Calculated properties

Task: estimate the HSE06 result for tetragonal copper aluminum sulfide (Cu3AlS4) (space group I-42m) (remark: without LO-TO splitting).
Answer: highest Γ-point phonon frequency 426 1/cm